Calculated properties

When interstitial Li atom at the Ga-type core of a perfect 60-degree dislocation in cubic GaAs (F-43m, cubic) (Burgers vector 1/2⟨110⟩, line along ⟨110⟩, glide plane (111), core structure: glide set, with a 5/7 ring and a single period, one defect per 16.0 Å of line) is calculated with HSE06 on r2SCAN geometries (remark: the same calculation in r2SCAN missed its lab check in Si; includes the potential of a charged line, which depends on the cell), the defect–dislocation interaction energy at defect charge q = +1, with attraction counted as positive is 0.03 eV.
When the reaction Si-O + HBr → Si-Br + H-O of one molecule with one Si-O bond in amorphous La2Si2O7 (at one 1.63 Å bond picked as typical, with the attacked Si bonded to 4 O, and the leaving O to 1 Si and 2 La at angles of 103° and 134° to the bond) is calculated with r2SCAN on r2SCAN+rVV10 geometries (remark: the same calculation in r2SCAN+rVV10 missed its lab check on reaction energies; a learned potential made the glass; other bonds change too; the search is unsure in glasses with a metal; the molecule splits at another bond first), the ΔE<sub>rxn</sub> (vs. free molecule + empty glass, negative = favourable) is 1.27 eV.
We ran r2SCAN with HSE06 band edges on Co<sub>Ti</sub> in anatase TiO<sub>2</sub> (I4<sub>1</sub>/amd, tetragonal) (atoms exchanged with reservoirs of the pure elements) (remark: not checked against measurements) and found that its formation energy with the Fermi level at midgap is 7.72 eV and its lowest-formation-energy charge state at midgap is -1 e.
We ran harmonic transition-state theory on RPBE//rev-vdW-DF2 on the elementary step (CH3)2NNH2* → CH3N(CH2)NH2* + H* on C2H5-covered Ru(0001) with 4.9 preadsorbed C2H5 per nm² (supercell area of 1.02 nm²) (remark: the layer has a lower arrangement that the search missed; the search may have missed a lower arrangement of the layer; may be too fast, as any rise to the separated fragments isn't counted; the reactant is unbound in this method, so this means little) and found that its log₁₀ of the forward rate constant k<sub>f</sub> (s⁻¹) at 200 °C is 2.1, its log₁₀ of the forward rate constant k<sub>f</sub> (s⁻¹) at 300 °C is 3.9 and its log₁₀ of the forward rate constant k<sub>f</sub> (s⁻¹) at 400 °C is 5.2.